First-principles data

LAK on r2SCAN geometries predicts that ZnO (space group P6_3mc) doped with 5.9×10²⁰ cm⁻³ of Mo replacing 1.39% of the Zn atoms (periodic doping, neutral charge state, lattice vectors held at pristine r2SCAN values, 3m symmetry at the dopant, SOC off) (remark: not checked against measurements) has a mean energy of the lowest minority-spin Mo d level in the conduction band above the valence band edge of 3.25 eV, a lower edge of the lowest minority-spin Mo d band in the conduction band relative to the VBM of 3.22 eV, an upper band edge of the lowest minority-channel Mo d state in the conduction band relative to the VBM of 3.44 eV, an occupation of the lowest Mo d level in the conduction band in the minority-spin channel of 0.0 % and a share on Mo of the lowest minority-spin Mo d level in the conduction band of 68 %.